formula & space group & system & theory & remark & surface energy γ [J/m2] \\
\hline
Tb3Ni4Si4 & Immm & (103) surface, no spin & DFT (r2SCAN) & - & 1.64 \\
Hf3ZrN4 & R-3m, no. 166 & (01-15) slab & DFT (r2SCAN) & - & 1.91 \\
SrBPO5 & P3121 & (21-30) surface & DFT (r2SCAN) & - & 0.83 \\
ScHf4TaGe4 & P4/m, no. 83 & (210) slab & DFT (r2SCAN) & - & 1.87 \\
BaMgO2 & P3_121, no. 152 & (02-21) slab & DFT (r2SCAN) & - & 1.10 \\
NdHBr2 & P6_3/mmc, no. 194 & (0001) slab & r²SCAN+rVV10 & - & 0.11 \\
Ba2Si3 & Cmcm, no. 63 & (010) slab & DFT (r2SCAN) & - & 0.33 \\
Al2SbAs & P-4m2, no. 115 & (113) slab & DFT (r2SCAN) & - & 0.80 \\
Y2GeO5 & C2/c, no. 15 & (11-1) slab & DFT (r2SCAN) & - & 1.19 \\
Na2Cu2HfS4 & C2/m, no. 12 & (11-2) slab & DFT (r2SCAN) & - & 0.46 \\
Y2NiP2 & P6_3/mmc, no. 194 & (10-14) slab, NM calculation & DFT (r2SCAN) & - & 1.34 \\
orthorhombic La2TiO5 & - & (210) slab & r²SCAN+U+rVV10 & - & 0.83 \\
V3Te & Pm-3n, no. 223 & (211) slab & DFT (r2SCAN) & - & 1.83 \\
Li2HgBi & Fm-3m & (331) surface & r²SCAN+rVV10 & - & 0.59 \\
Ti3Ta2B6 & Cmmm & (131) surface & DFT (r2SCAN) & - & 3.22 \\
Ag2HgSnTeS3 & P1, no. 1 & (100) slab & DFT (r2SCAN) & perhaps lowered by a distortion & 0.27 \\